Crystal; Symmetry; Case; Functional; Result
Sn2NiF6; P-3; spins ferromagnetic; rVV10; formation energy -2.19 eV/atom
Hf3O (hafnium oxide); R32; -; r²SCAN; volume 17.0 Å³/atom